Ba4AgTi3O12 [Im-3m]
functional: r2SCAN
imaginary dielectric function ε2 (interband only) at 0.5 eV: 15
imaginary dielectric function ε2 (interband only) at 0.75 eV: 12
imaginary dielectric function ε2 (interband only) at 1 eV: 2.3
imaginary dielectric function ε2 (interband only) at 1.25 eV: 2.5
imaginary dielectric function ε2 (interband only) at 1.5 eV: 4.0
imaginary dielectric function ε2 (interband only) at 2 eV: 1.4

Ni₂GeSi [Pmn2₁, #31]
functional: r2SCAN
C44: 129 GPa
C55: 98.1 GPa
C66: 126 GPa

CaPtGeSi₂ [I4mm, #107]
functional: r2SCAN
electron occupation of the 5d subshell per platinum atom: 9.0
centre of gravity of the occupied Pt 5d states with respect to the Fermi energy: -4.84 eV
electron occupation of the 4s subshell per germanium atom: 1.5
centre of gravity of the occupied Ge 4s states with respect to the Fermi energy: -9.07 eV
electron occupation of the 4p subshell per germanium atom: 3.1
centre of gravity of the occupied Ge 4p states with respect to the Fermi energy: -3.85 eV

La₂PdCu₃As₄ [P4̄m2, #115]
functional: r2SCAN
imaginary dielectric function ε2 (interband only) at 3 eV: 13
imaginary dielectric function ε2 (interband only) at 5 eV: 8.0

HgSn4Se8 [R-3m]
functional: r2SCAN+rVV10
real part of the relative permittivity at 633 nm: 8.7
imaginary part of the dielectric function at 633 nm: 3.1

Pt₂Ga [Pnma, #62]
functional: r2SCAN
total DOS at the Fermi energy calculated with SOC: 0.40 per eV per atom

Sr₂CrPaS₆ [P2₁/c, #14]
functional: r2SCAN shifted to the HSE06 gap
index of refraction at 589 nm along a principal axis tilted 14° from a: 2.92
refractive index at 589 nm at 49° to the c axis: 2.96
n (E ∥ b, λ = 589 nm): 2.97

Ru2Rh3 [C2/m]
functional: r2SCAN
average Bader charge of Ru: 0.16 e
average Bader charge of Rh: -0.11 e